crystal	space group	functional	lattice parameter a [Å]	lattice constant b [Å]	lattice constant c [Å]	density ρ [g/cm3]	mean nearest-neighbour distance [Å]	β (conventional cell) [°]
GeSiO4	No. 4	r²SCAN	4.951	8.370	5.095	2.962	1.632	119.0